DFT results

LuCo2Tl in Pmma, double counting: fixed, kelvin: 600 / PBEsol+DMFT at 600 K with a fixed double counting / magnetic-ion PDOS normalized to the total DOS at the poorer DMFT gap edge (0 when the gap is absent or determined by a wide band) 0.00 %
P1 Rb1 S2 Sc2 in #164 / the RPA on formation and cohesion (on r2SCAN's orbitals) / RPA energy of formation ΔEf -1.87 eV atom⁻¹